Calculated properties

Calculations on rhombohedral InGaZnO4 (R3m) with Ge substituting for 25% of the Ga (3.1×10²¹ dopants per cm³) (crystalline, separate Ga and Zn layers, periodic dopants (q = 0), undoped r2SCAN cell, w/o SOC) with HSE06 on r²SCAN geometries (remark: not checked against measurements; the Fermi level is uncertain) yield an EF − EC of 2.076 eV.
With TASK on r²SCAN geometries, we obtain for Cl-doped SnO2 (P42/mnm, 3.12% of O sites substituted, 1.7×10²¹ cm⁻³) (neutral dopants in a periodic supercell, undoped r2SCAN lattice parameters, C2v site symmetry, without SOC) (remark: not checked against measurements; another form is close in energy, and other methods may prefer it) a Fermi level referenced to the CBM in the charged, jellium-compensated undoped cell with as many conduction electrons of 1.505 eV.
With HSE06 on r²SCAN geometries, we obtain for rhombohedral InGaZnO4 (R3m) with W substituting for 25% of the Zn (3.1×10²¹ dopants per cm³) (crystalline, separate Ga and Zn layers, periodic dopants (q = 0, site sym. m), undoped r2SCAN cell, w/o SOC) (remark: not checked against measurements; another form is close in energy, and other methods may prefer it; the Fermi level is uncertain) an EF − EC of 2.304 eV.
Calculations on In2O3:Zr (Ia-3, 6.25% of In sites, [Zr] = 1.9×10²¹ cm⁻³) (dopants: neutral and periodic, site neighbors: 6 O, lattice: undoped r2SCAN, site symmetry: 2, SOC: off) with TASK on r²SCAN geometries (remark: not checked against measurements; another form is close in energy, and other methods may prefer it) yield an EF − EC of 1.482 eV.
With HSE06 on r²SCAN geometries, we obtain for As-doped 4H-SiC (P6₃mc, 1.3×10²¹ cm⁻³, 2.78% of C sites substituted) (dopants: neutral and periodic, site: hexagonal, neighbors: 4 Si, lattice: undoped r2SCAN, site symmetry: 3m, SOC: off) (remark: not checked against measurements; another form is close in energy, and other methods may prefer it) an EF − EC of 0.342 eV.
Calculations on Sb-doped Si3Ge (P-4m2, 1.5×10²¹ cm⁻³, 4.17% of Si sites substituted) (ordered alloy, periodic array of neutral dopants, site beside 2 Si and 2 Ge, at the undoped r2SCAN lattice, site symmetry mm2, no spin-orbit coupling) with LAK on r²SCAN geometries (remark: not checked against measurements; another form is close in energy, and other methods may prefer it; the sampled k-points may miss some valleys) yield an EF − EC of 0.482 eV.
With HSE06 on r²SCAN geometries, we obtain for Ge-substituted GaN (P63mc, Ga-site dopant fraction 6.25%, dopant concentration 2.7×10²¹ cm⁻³) (periodic dopants in charge state q = 0, undoped lattice parameters from r2SCAN, w/o SOC) (remark: not checked against measurements) a Fermi level referenced to the CBM in the charged, jellium-compensated undoped cell with as many conduction electrons of 1.992 eV.
Calculations on P-doped Si3Ge (P-4m2, 0.694% of Si sites substituted, 2.5×10²⁰ cm⁻³) (ordered alloy, periodic array of neutral dopants, site beside 4 Si, at the undoped r2SCAN lattice, site symmetry -42m, no spin-orbit coupling) with DFT-r2SCAN (remark: not checked against measurements; another form is close in energy, and other methods may prefer it; the sampled k-points may miss some valleys) yield an EF − EC of 0.253 eV.
Calculations on SnO2 (P42/mnm) with Ta on 6.25% of the Sn sites (1.7×10²¹ cm⁻³) (periodic array of neutral dopants, at the undoped r2SCAN lattice, no spin-orbit coupling) with TASK on r²SCAN geometries (remark: not checked against measurements; the band is ill-defined, so it's taken as rigid; the Fermi level is uncertain; dopant states pin the Fermi level, so the carrier count is an estimate) yield an EF − EC of 1.278 eV.
Calculations on 3C-SiC (F-43m) with N on 3.7% of the C sites (1.8×10²¹ cm⁻³) (periodic array of neutral dopants, at the undoped r2SCAN lattice, no spin-orbit coupling) with DFT-r2SCAN (remark: not checked against measurements) yield a Fermi level referenced to the CBM in the charged, jellium-compensated undoped cell with as many conduction electrons of 0.712 eV.
Calculations on niobium-doped β-Ga2O3 (C2/m) at a doping level of 9.5×10²⁰ cm⁻³ (2.5% of the gallium sites) (neutral dopant in a periodic supercell, site coordinated by 6 O, undoped r2SCAN lattice parameters, Cs site symmetry, without SOC) with DFT-r2SCAN (remark: not checked against measurements; dopant states pin the Fermi level, so the carrier count is an estimate) yield a rigid-band EF − E_CBM of the pure host at equal electron concentration of 0.754 eV and an electronic density of states at EF from the undoped band structure, rigidly filled with the same number of conduction electrons of 1.2e+21 per eV per cm³.
With TASK on r²SCAN geometries, we obtain for rhombohedral InGaZnO4 (R3m) with Si substituting for 25% of the In (3.1×10²¹ dopants per cm³) (crystalline, separate Ga and Zn layers, periodic dopants (q = 0), undoped r2SCAN cell, w/o SOC) (remark: not checked against measurements) a Fermi level referenced to the CBM in the charged, jellium-compensated undoped cell with as many conduction electrons of 1.933 eV.
Calculations on the F-43m SiGe host with phosphorus incorporated at 3.12% of the germanium lattice positions (7.3×10²⁰ cm⁻³) (ordered alloy, neutral dopants in a periodic supercell, undoped r2SCAN lattice parameters, without SOC) with HSE06 on r²SCAN geometries (remark: not checked against measurements) yield a Fermi level referenced to the CBM in the charged, jellium-compensated undoped cell with as many conduction electrons of 0.244 eV.
Calculations on ZnO (P63mc) with Hf on 1.39% of the Zn sites (5.9×10²⁰ cm⁻³) (periodic array of neutral dopants, at the undoped r2SCAN lattice, no spin-orbit coupling) with DFT-r2SCAN (remark: not checked against measurements) yield a rigid-band EF − E_CBM of the pure host at equal electron concentration of 1.216 eV and an electronic density of states at EF from the undoped band structure, rigidly filled with the same number of conduction electrons of 2e+21 per eV per cm³.
With HSE06 on r²SCAN geometries, we obtain for ZnO (P63mc) with Al on 6.25% of the Zn sites (2.6×10²¹ cm⁻³) (periodic array of neutral dopants, at the undoped r2SCAN lattice, no spin-orbit coupling) (remark: not checked against measurements) a Fermi level referenced to the CBM in the charged, jellium-compensated undoped cell with as many conduction electrons of 1.854 eV.
Calculations on Se-substituted InP (F-43m, P-site dopant fraction 6.25%, dopant concentration 1.2×10²¹ cm⁻³) (neutral dopants in a periodic supercell, lattice constants fixed at the undoped r2SCAN+rVV10 values, without SOC) with TASK on r²SCAN geometries (remark: not checked against measurements) yield a rigid-band EF − E_CBM of the pure host at equal electron concentration of 0.859 eV and an electronic density of states at EF from the undoped band structure, rigidly filled with the same number of conduction electrons of 6e+21 per eV per cm³.
With HSE06 on r²SCAN geometries, we obtain for As-doped 3C-SiC (F-43m, 7.6×10²⁰ cm⁻³, 1.56% of Si sites substituted) (periodic dopants in charge state q = 0, undoped lattice parameters from r2SCAN, w/o SOC) (remark: not checked against measurements) a Fermi level referenced to the CBM in the charged, jellium-compensated undoped cell with as many conduction electrons of 0.436 eV.
With HSE06 on r²SCAN geometries, we obtain for Sn-substituted GaN (P63mc, Ga-site dopant fraction 2.78%, dopant concentration 1.2×10²¹ cm⁻³) (periodic dopants in charge state q = 0, undoped lattice parameters from r2SCAN, w/o SOC) (remark: not checked against measurements) a rigid-band EF − E_CBM of the pure host at equal electron concentration of 1.329 eV and an electronic density of states at EF from the undoped band structure, rigidly filled with the same number of conduction electrons of 2e+21 per eV per cm³.
Calculations on silicon (space group Fd-3m) substitutionally doped with tellurium to 9.2×10²⁰ atoms/cm³ (1.85 atomic percent) (periodic dopants in charge state q = 0, undoped lattice parameters from r2SCAN, w/o SOC) with HSE06 on r²SCAN geometries (remark: not checked against measurements) yield a rigid-band EF − E_CBM of the pure host at equal electron concentration of 0.395 eV and an electronic density of states at EF from the undoped band structure, rigidly filled with the same number of conduction electrons of 8.1e+21 per eV per cm³.
Calculations on the F-43m GaAs host with selenium incorporated at 1.56% of the arsenic lattice positions (3.4×10²⁰ cm⁻³) (periodic dopants in charge state q = 0, undoped lattice parameters from r2SCAN, w/o SOC) with TASK on r²SCAN geometries (remark: not checked against measurements; the sampled k-points may miss some valleys) yield a Fermi level referenced to the CBM in the charged, jellium-compensated undoped cell with as many conduction electrons of 0.538 eV.
With LAK on r²SCAN geometries, we obtain for SiC (polytype 4H, P63mc) with 7.6×10²⁰ cm⁻³ of P impurities at 1.56% occupancy of the Si sublattice (neutral impurity under periodic boundary conditions, cubic-like (k) site surrounded by 4 C, site-symmetry group 3m, cell held at the undoped r2SCAN lattice, without spin-orbit coupling) (remark: not checked against measurements; another form is close in energy, and other methods may prefer it) a rigid-band EF − E_CBM of the pure host at equal electron concentration of 0.284 eV and an electronic density of states at EF from the undoped band structure, rigidly filled with the same number of conduction electrons of 5.8e+21 per eV per cm³.
Calculations on F-doped SnO2 (P42/mnm, 1.04% of O sites substituted, 5.7×10²⁰ cm⁻³) (periodic dopants in charge state q = 0, undoped lattice parameters from r2SCAN, w/o SOC) with LAK on r²SCAN geometries (remark: not checked against measurements) yield an EF − EC of 0.853 eV.
Calculations on P-doped 4H-SiC (P6₃mc, 1.0×10²¹ cm⁻³, 2.08% of C sites substituted) (dopants: neutral and periodic, site: hexagonal, neighbors: 4 Si, lattice: undoped r2SCAN, site symmetry: 3m, SOC: off) with HSE06 on r²SCAN geometries (remark: not checked against measurements; another form is close in energy, and other methods may prefer it) yield a Fermi level referenced to the CBM in the charged, jellium-compensated undoped cell with as many conduction electrons of 0.334 eV.
Calculations on InGaZnO4 (R3m) with Sn on 6.25% of the In sites (7.7×10²⁰ cm⁻³) (crystal with Ga and Zn in separate layers, periodic array of neutral dopants, at the undoped r2SCAN lattice, no spin-orbit coupling) with TASK on r²SCAN geometries (remark: not checked against measurements) yield a rigid-band EF − E_CBM of the pure host at equal electron concentration of 0.918 eV and an electronic density of states at EF from the undoped band structure, rigidly filled with the same number of conduction electrons of 1.5e+21 per eV per cm³.